{"formula": "Co3Pd", "sg": "P63/mmc", "case": "spins ferromagnetic", "xc": "v2-sregTM", "net magnetic moment [μB/atom]": 1.4}
{"formula": "Cd3MnS2Se2", "sg": "No. 166", "xc": "N12", "net magnetic moment [μB/atom]": 0.6}
{"formula": "Fe4InGaN2", "sg": "No. 187", "xc": "BEEF-vdW", "net magnetic moment [μB/atom]": 0.4}
{"formula": "Na2OsCl6", "sg": "No. 148", "case": "(0001)-plane biaxial strain: -1%", "xc": "rVV10", "net magnetic moment [μB/atom]": 0.2}
{"formula": "Mg2Sc3MnS8", "sg": "No. 166", "case": "3 GPa", "xc": "HSE12", "net magnetic moment [μB/atom]": 0.3}
{"formula": "MnFe5GeGa", "sg": "No. 38", "case": "[010] axis strained by +1.5%, remaining dimensions unchanged", "xc": "r²SCAN", "net magnetic moment [μB/atom]": 1.8}
{"formula": "VFeNi2", "sg": "P4/mmm", "case": "+1% biaxial strain in the (001) plane, other dimensions held", "xc": "r²SCAN", "remark": "doubtful", "net magnetic moment [μB/atom]": 0.2}
{"formula": "Ba2IrInO6", "sg": "No. 12", "xc": "HSE06", "net magnetic moment [μB/atom]": 0.2}